crystal  symmetry  case  functional  result  lab value
chalcopyrite CdSnP2  I-42d  -  HISS  calculated smallest direct gap 1.670 eV  band gap 1.17 eV (chalcopyrite)
tetragonal hafnium oxide  -  biaxially strained by +2.4% in the (100) plane  r²SCAN  lattice constant c 5.327 Å; density 10.21 g/cm³; mean distance to the nearest neighbour 2.048 Å; shortest distance from O to its first shell of neighbours 2.035 Å; longest distance from O to its first shell of neighbours 2.074 Å; strain normal to the (100) plane -1.877 %  unstrained HfO2 (phase not stated): density 10.2 g/cm³
H₂Pb₂SOI₂  Cm  -  rVV10  electron effective mass 0.36 m_e  -
ScGa₄AlP₆  P3m1  -  PET-OMat-S (machine-learned potential)  lowest optical phonon at the zone centre (negative if imaginary) 26.40 cm⁻¹  -